Simulation summary

[HSE] Na₂₁CdZr₁₂O₃₇N (Pm): formation energy per atom = -2.5 eV per atom
[r2SCAN+U] Fe₆Ni₃TeO₁₅ (R32): formation energy per atom = -1.5 eV per atom
[r²SCAN] Ta3Mo2C3 (I4/mmm), no spin: formation energy per atom = -0.6 eV per atom
[r2SCAN+U] CrMnOF₂ (P-1): formation energy per atom = -2.3 eV per atom